First-principles data

With PET-OMat-S (machine-learned potential), we obtain for a Ga3PSb2(11-20) slab in P3m1 (8.3 Å film) a γ_surf of 0.41 J/m².

With r2SCAN, we obtain for a (110)-oriented film of Ag2CaSr (about 11 Å thick, with Y for the outermost Ca) a computed band gap of 0.00 eV.